Simulation summary

crystal & symmetry & theory & bulk modulus B0 [GPa] \\
\hline
Co5Pd2 & C2/m & GGA-PBEsol & 224 \\
Sc6S5 & C2/m & PET-OMat-S (machine-learned potential) & 85 \\
Nb2MoGe6 & C222 & PET-OMat-S (machine-learned potential) & 144 \\
Ca2MgSbBi & Cmc21 & PET-OMat-S+D3(BJ) (machine-learned potential) & 36 \\
Y2O2BrI & P4mm & LDA & 40 \\
ZrTi2Ni4Si4 & Immm & PET-OMat-S (machine-learned potential) & 166 \\
Y2ZrSb3 & I4/mmm & GGA-PBEsol & 76 \\
Hf2Au8Zn & Immm & PET-OMat-S (machine-learned potential) & 130 \\
FeCo3B2 & Fmm2 & MACE-MPA-0 (machine-learned potential) & 235 \\
PtTeSeS3 & P1 & r2SCAN+D3(BJ) & 31 \\
Pt4NiCu5 & C2/m & SevenNet-l3i5 (machine-learned potential) & 173 \\
NaLi3H4Se4 & P2 & GGA-PBEsol & 16 \\
In6Ga2TeSe5S2 & Cm & MACE-MPA-0+D3(BJ) (machine-learned potential) & 30 \\
Mn2CoBi3S6 & C2/m & PET-OMat-S (machine-learned potential) & 79 \\
FeIrPt6 & I4/mmm & GGA-PBEsol & 283 \\
In2AlGa3As4Sb2 & P1 & PET-OMAD-S (machine-learned potential) & 55 \\
ZrTi2Te6 & P-31m & rev-vdW-DF2 & 34 \\
GaAl4AsSb4 & Imm2 & GGA-PBEsol & 56 \\
In3Ga5N4As4 & P3m1 & SevenNet-0 (machine-learned potential) & 56 \\
Ca6Cu2PdAu3 & Cmmm & r²SCAN & 51 \\
Ga5P4Sb & I-4 & GGA-PBEsol & 76 \\
neptunium monophosphide (NpP) & Pm-3m & GGA-PBEsol & 116 \\
Hf11ZrFe2Ni2 & Amm2 & PET-OMat-S (machine-learned potential) & 117 \\
KCo2Se2 & I4/mmm & GGA-PBEsol & 49 \\